DFT results

Compound  Method  Remark  Result
Mg$_{3}$Sb$_{2}$ (10$\bar{1}$1) (P$\bar{3}$m1) covered by Pd (111) (Fm$\bar{3}$m)  r2SCAN+rVV10 with HSE06 band edges  this method failed a lab check: a barrier's change between two metals on one substrate  Schottky barrier to the conduction band 0.0886 eV; Schottky barrier to the valence band 0.429 eV
ScTaO$_{4}$ (010) (P2/c) with a NbC (100) (Fm$\bar{3}$m) overlayer  r2SCAN+rVV10  this method failed a lab check: work of separation  W$_{sep}$ 0.991 J m-2
ZrO$_{2}$ (111) (Fm$\bar{3}$m) with a HfO$_{2}$ (111) (Fm$\bar{3}$m) overlayer  r2SCAN+rVV10  -  W$_{sep}$ 2.68 J m-2; smallest cross-interface atomic separation 2.17 Å; interface dipole potential step ΔV 0.209 eV
CdSnAs$_{2}$ (110) (I$\bar{4}$2d) with a Co (110) (Fm$\bar{3}$m) overlayer  r2SCAN+rVV10  this method failed a lab check: work of separation  W$_{sep}$ 2.56 J m-2